Calculated properties

- PtS2 (P-3m1), +2% uniaxial strain along [1-100]: MACE-MPA-0+D3(BJ) (machine-learned potential) (remark: doubtful: it relaxed to a cell whose proportions differ from the given one's by over 8%) E_strain 2.991 meV per atom, uniaxial stress (tension positive) 2.707 GPa